First-principles data

HSE gives the nitrogen-fluorine pair (N_O–Fᵢ) in IGZO [#10] (ordered alloy phase) (remark: N_O–F_i(+2) can rearrange into a lower defect; N_O–F_i can rearrange into a lower defect; shallow levels aren't counted) a maximum stable charge of 2 e.
HSE predicts that the chlorine-nitrogen pair (Cl_O–N_O) in dicopper oxide [#224] (remark: Cl_O–N_O(-1) has rearranged away from the named sites; Cl_O–N_O can rearrange into a lower defect) has a (0/−) CTL above the VBM of 1.75 eV and a (0/−) CTL below the CBM of 0.28 eV.